Formula, Symmetry, Functional, ρ_calc [g/cm^3], ⟨dNN⟩ [Å], Length of lattice vector a [Å], Unit-cell edge length c [Å], Average distance from the Ni site to its 12 nearest neighbors [Å]
CoRu2Ni, "P-6m2, no. 187", DFT-PBEsol, 11.11, 2.512, 2.610, 8.100, 2.579